According to PET-MAD-S 1.6 (machine-learned potential), CaLuS2 (space group P4/mmm) has a mean atomic volume of 21.0 Å³ per atom.

At the r²SCAN level, Ca2La2Zn (space group Cmcm, No. 63) shows a mean atomic volume of 34.0 Å³ per atom.

At the PET-OMat-S (machine-learned potential) level, Al2Te3 (space group Cc, No. 9) (at 1 GPa) shows a mean atomic volume of 31.8 Å³ per atom.

At the vdW-DF3-opt2 level, SiGe4C (space group P3m1, No. 156) (at 4.5 GPa) shows a mean atomic volume of 18.0 Å³ per atom.

At the HISS level, YPd6Sb (space group P4/mmm) shows a mean atomic volume of 16.6 Å³ per atom.

According to r²SCAN+D3(BJ), KGeAs (space group P3m1, No. 156) has a mean atomic volume of 26.6 Å³ per atom.

At the r²SCAN level, W5RuN6 (space group P-6m2, No. 187) shows a mean atomic volume of 10.2 Å³ per atom.

According to OFR2, Ta2AuSi (space group P4/mmm, No. 123) has a mean atomic volume of 16.0 Å³ per atom.